{"compound": "amorphous In-Ga-Zn-O (In:Ga:Zn = 2:3:1)", "system": "O atom (bonded to 1 In and 2 Ga; 3.80 Å from the defect) at an O vacancy (charge +2; the missing O was bonded to 1 In, 1 Ga and 1 Zn; nearest metals Zn at 1.7 Å, Ga at 1.9 Å, In at 2.3 Å, Ga at 3.5 Å and Ga at 3.8 Å)", "method": "LAK on r²SCAN geometries", "remark": "such values missed their lab check; a learned potential made the glass; the sign means little, as η is near 1", "C_Q(¹⁷O) [MHz]": -5.31}